Simulation summary

With r2SCAN, we obtain for Sc8C3S4F (R-3m) a CIELAB lightness of 62, a CIELAB a* (+ red, − green) of -8, a CIELAB b* (+ yellow, − blue) of 1 and a CIELAB chroma C* of 8.
With r2SCAN+rVV10, we obtain for NbPd2Te3 (P21/m, #11) a CIELAB lightness of 73, a CIELAB a* (+ red, − green) of 0.00, a CIELAB b* (+ yellow, − blue) of -1 and a CIELAB chroma C* of 1.
With r2SCAN, we obtain for Li15Pd4 (I-43d, #220) a CIELAB lightness of 85, a CIELAB a* (+ red, − green) of 4, a CIELAB b* (+ yellow, − blue) of 11 and a CIELAB chroma C* of 11.
Calculations on Cr2CoRh (Pmmm) with r2SCAN yield a CIELAB lightness of 80, a CIELAB a* (+ red, − green) of -3, a CIELAB b* (+ yellow, − blue) of -4 and a CIELAB chroma C* of 4.